Simulation summary

trigonal ordered W0.5Mo0.5N (space group P3m1) was studied in SevenNet-0 (machine-learned potential), where its E_f equals -0.23 eV per atom.

triclinic AlScGa2In2N6 (space group P1) was studied in LDA, where its E_f equals -0.92 eV per atom.

NaLiAg2In4S8 (space group C2) was studied in PBEsol, where its E_f equals -0.67 eV per atom.

Within LDA, a sheet of Ga2SeS (space group P-3m1) (1 layer) is found to have an E_f of -0.60 eV per atom.

Within PBE+D3(BJ), trigonal AlGa2PAs2 (space group P3m1) (remark: doubtful: it includes the strain energy of another functional's geometry) is found to have an E_f of -0.38 eV per atom.

cubic tantalum carbide was studied in PBE, where its E_f equals -0.64 eV per atom. When it is measured, the formation enthalpy is -143.1 kJ/mol (cubic, 298 K).

Within PBE+D3(BJ), a sheet of orthorhombic VMoS4 (space group Pmma) (1-layer) is found to have an E_f of -0.88 eV per atom.

orthorhombic indium monoselenide (space group Pnnm) was studied in PBEsol, where its E_f equals -0.47 eV per atom. As measured, InSe (phase not stated) has a formation enthalpy of -120 kJ/mol.

Within MS2, a sheet of WMoS2Se2 (space group Cm) (1 layer) (remark: doubtful: it includes the strain energy of another functional's geometry) is found to have an E_f of -0.74 eV per atom.

Within r2SCAN+rVV10, WMoSeTe3 (space group Pm) (remark: doubtful: it includes the strain energy of another functional's geometry) is found to have an E_f of -0.29 eV per atom.

Within PBE+D2, rhombohedral MoNb3O6 (space group R3) (remark: doubtful: it includes the strain energy of another functional's geometry) is found to have an E_f of -2.08 eV per atom.

Within PBEsol+D3(BJ), monoclinic HgCd3Te3S (space group Cm) (remark: doubtful: it includes the strain energy of another functional's geometry) is found to have an E_f of -0.27 eV per atom.

Within PBE, triclinic silver manganese phosphate (space group P-1) is found to have an E_f of -1.62 eV per atom.

Within PBE, orthorhombic ReW2TiS8 (space group Pmm2) (remark: doubtful: it includes the strain energy of another functional's geometry) is found to have an E_f of -0.76 eV per atom.

monoclinic Al2GaIn3N6 (space group Cm) was studied in rSCAN (remark: doubtful: it includes the strain energy of another functional's geometry), where its E_f equals -0.64 eV per atom.

Within PBE+D3(BJ), orthorhombic CdRb2ICl3 (space group Immm) is found to have an E_f of -1.58 eV per atom.

Within PBE+D4, In5GaAs2PSb3 (space group Pm) (remark: doubtful: it includes the strain energy of another functional's geometry) is found to have an E_f of -0.07 eV per atom.

spinel Ni2ZnO4 was studied in WC (remark: doubtful: it includes the strain energy of another functional's geometry), where its E_f equals -1.10 eV per atom.

Within PBEsol, monoclinic Ga4In6P6Sb3As (space group Pm) (remark: doubtful: it includes the strain energy of another functional's geometry) is found to have an E_f of -0.14 eV per atom.

monoclinic palladium selenite (space group P2_1/m) was studied in LDA (remark: doubtful: it includes the strain energy of another functional's geometry), where its E_f equals -0.83 eV per atom.

Within PBEsol+D3(BJ), Rb8SnGeS8 (space group F-43m) (remark: doubtful: it includes the strain energy of another functional's geometry) is found to have an E_f of -1.11 eV per atom.

trigonal AlCo2Si2 (space group P-3m1) was studied in PBEsol (remark: doubtful: it includes the strain energy of another functional's geometry), where its E_f equals -0.62 eV per atom.

Within SevenNet-0+D3(BJ) (machine-learned potential), α-gallium oxide is found to have an E_f of -1.94 eV per atom. In experiments on Ga2O3 (monoclinic, C2/m), the formation enthalpy is -1089.1 kJ/mol (298 K).

orthorhombic ordered Ga0.5Al0.5N (space group Pmn2_1) was studied in PET-MAD-S 1.6 (machine-learned potential), where its E_f equals -1.16 eV per atom.

Within PBE, monoclinic Al2In3PAs4 (space group Cm) is found to have an E_f of -0.34 eV per atom.

rhombohedral SnSb2Se2Te2 (space group R3m) was studied in LDA, where its E_f equals -0.25 eV per atom.

A sheet of WMoTe2Se2 was studied in vdW-DF-cx (remark: doubtful: it includes the strain energy of another functional's geometry), where its E_f equals -0.23 eV per atom.

Within LDA, orthorhombic ordered NiGe0.5Si0.5 (space group Pmm2) (remark: doubtful: it includes the strain energy of another functional's geometry) is found to have an E_f of -0.37 eV per atom.

Within PBE, orthorhombic ordered Ge0.25Si0.75 (space group Fmm2) (remark: doubtful: it includes the strain energy of another functional's geometry) is found to have an E_f of 0.11 eV per atom.

monoclinic WSSe (space group Pm) was studied in rev-vdW-DF2, where its E_f equals -0.75 eV per atom.

trigonal PtPd3Te4 (space group P-3m1) was studied in LDA (remark: doubtful: it includes the strain energy of another functional's geometry), where its E_f equals -0.34 eV per atom.

monoclinic Ti4CN3 (space group C2/m) was studied in PET-OMat-S (machine-learned potential), where its E_f equals -1.58 eV per atom.